Calculated properties

Compound, System, Method, Remark, Height above the adsorbate-free surface's top heavy atom [Å]
adsorbate-free W(110), "C atom (bonded to O and W, and to 3 W of the surface; C-O 1.38 Å, C-W 2.59 Å, C-surface W 2.02 to 2.29 Å; one of 2 alike) of intact adsorbed W(CO)6, adsorbed at an areal density of 0.88/nm²", r2SCAN+rVV10, "partly dissociated, with a bond stretched by over 18%; at best metastable, as a reacted form is lower", 1.3
bare InP(110), "F atom (in F5W; bonded to W; F-W 1.90 Å; one of 4 alike) of the adsorbed product of the step WF6 → WF5* + F*, coverage 0.68 per nm²", r2SCAN+rVV10, the product may have lower forms, 0.8
Ir(111) surface with a 1/4 ML (2×2) oxygen overlayer in fcc hollow sites, "Cl atom (bonded to Nb; Cl-Nb 2.34 Å) of intact adsorbed NbCl5, adsorbed at an areal density of 0.98/nm²", r2SCAN+rVV10, "partly dissociated, with a bond stretched by over 18%; at best metastable, as a reacted form is lower; a bond of the surface opens", 3.9
bare Cu(111), "N atom (bonded to 2 C and Zr; N-C 1.44 to 1.45 Å, N-Zr 2.05 Å) of intact adsorbed Zr(NMe2)4, coverage 0.67 per nm²", r2SCAN+rVV10, -, 3.0
pristine monoclinic ZrO2(-111), "Cl atom (in Cl5W; bonded to W; Cl-W 2.27 Å; one of 2 alike) of reacted WCl6 (split into Cl5W (on O and Zr) and Cl (on Zr)), adsorbed at an areal density of 0.75/nm²", r2SCAN+rVV10, other products may be lower, 2.4
bare monoclinic HfO2(001), "F atom (bonded to Mo; F-Mo 1.81 Å; one of 2 alike) of intact adsorbed MoF6, coverage 0.95 per nm²", r2SCAN+rVV10, "the surface is metastable, as it has a lower form; partly dissociated, with a bond stretched by over 18%; at best metastable, as a reacted form is lower; a bond of the surface opens", 2.0
bare C54-phase TiSi2(001), "Cl atom (in Cl2MoO; bonded to Mo, and to Ti of the surface; Cl-Mo 2.41 Å, Cl-surface Ti 2.46 Å) of reacted MoOCl4 (split into Cl2Mo (on Si and Ti), O (on Si and Ti) and 2 × Cl (on Ti)), adsorbed at an areal density of 0.64/nm²", r2SCAN+rVV10, "the thin slab distorts; the surface is metastable, as it has a lower form; other products may be lower", 2.5
bare β-Si3N4(0001), "N atom (in C10H29N5Ta; bonded to 2 C and Ta; N-C 1.45 to 1.46 Å, N-Ta 1.99 Å) of reacted Ta(NMe2)5 (split into C8H23N4Ta (on N and Si), H (on N) and C2H6N (on Si)), coverage 0.67 per nm²", r2SCAN+rVV10, "the surface is metastable, as it has a lower form; other products may be lower", 3.3